transition-state theory on ωB97M-V//r2SCAN+rVV10 predicts that the reaction Ru(tmm)(CO)3 → Ru(tmm)(CO)2* + CO (Ru(tmm)(CO)3 = tricarbonyl(trimethylenemethane)ruthenium) on monoclinic HfO2(001) (aminated, bridging NH2: 3.8 nm⁻², bridging OH: 3.8 nm⁻²) (1.06 nm² supercell, gas pressure 10 Pa) (remark: r2SCAN+rVV10 missed its lab check on sticking probabilities; a lower path may exist; a lower, reacted state exists; the slab has a lower form) has a Arrhenius activation energy of the reaction from the adsorbed state (250 °C) of 1.49 eV, a log10 of the rate constant of the reaction from the adsorbed state in s⁻¹ (250 °C) of -0.7, a log10 of the reverse rate constant in s⁻¹ (250 °C) of 8.8 and a log10 of the reaction probability per collision (250 °C) of -11.9.

transition-state theory on r2SCAN+rVV10 gives the reaction O-H* + CoCp(CO)2 → O-Co(CO)2* + CpH (CoCp(CO)2 = dicarbonyl(cyclopentadienyl)cobalt) on TiN(111), with a full layer of O in the places of the next N, and H on one O in three (0.93 nm² cell, gas at 10 Pa) (remark: this method missed its lab check on sticking probabilities; a structure isn't fully relaxed; an approximate top, which may be no true saddle; its electronic state is in doubt; the path was followed in a higher electronic state) a Arrhenius activation energy of the reaction from the adsorbed state (250 °C) of 1.02 eV, a log10 of the prefactor of the reaction from the adsorbed state in s⁻¹ (250 °C) of 14.2, a log10 of the rate constant of the reaction from the adsorbed state in s⁻¹ (250 °C) of 4.3, a log10 of the reverse rate constant in s⁻¹ (250 °C) of 10.3 and a log10 of the reaction probability per collision (250 °C) of -5.2.

transition-state theory on r2SCAN+rVV10 predicts that the reaction O-H* + HfCp(NMe2)3 → O-Hf(C5H5)(NMe2)2* + HNMe2 (HfCp(NMe2)3 = (cyclopentadienyl)tris(dimethylamido)hafnium) at a full inhibitor layer of (dimethylamino)dimethyl(octyl)silane (bound by SiMe2(nOct)(NMe2) + H* → SiC10H23* + C2H7N; 2.8 per nm²), less one molecule per cell, on amorphous SiO2 with 4.1 OH per nm² (1.45 nm² cell, gas at 10 Pa) (remark: not checked against measurements; an unconfirmed saddle; one patch of a glass that a learned potential made; the reference layer relaxed to a lower form; the slab has a lower form; with estimated vibrations) has a Arrhenius activation energy of the reaction from the adsorbed state (250 °C) of 0.88 eV, a log10 of the prefactor of the reaction from the adsorbed state in s⁻¹ (250 °C) of 9.3, a log10 of the rate constant of the reaction from the adsorbed state in s⁻¹ (250 °C) of 0.8, a log10 of the reverse rate constant in s⁻¹ (250 °C) of 5.0 and a log10 of the reaction probability per collision (250 °C) of -11.3.

transition-state theory on optB88-vdW//r2SCAN+rVV10 predicts that the reaction [C3H4F3S]* + HfCl4 → Cl* + [C3H4F3S]HfCl3 at a full inhibitor layer of CF3C2H4SH (bound by CF3C2H4SH → C3H4SF3* + ½ H2; 6.1 per nm²) on bare copper(111) (1.48 nm² supercell, gas pressure 10 Pa) (remark: not checked against measurements; a higher saddle may lie on the way; a surface atom is drawn up, over an unknown barrier; an inhibitor lifts off the surface, over an unknown barrier; from a constrained structure, not a true saddle; the products lie above the transition state; with estimated vibrations) has a Arrhenius activation energy of the reaction from the adsorbed state (250 °C) of 2.08 eV, a log10 of the rate constant of the reaction from the adsorbed state in s⁻¹ (250 °C) of -7.3 and a log10 of the reaction probability per collision (250 °C) of -20.7.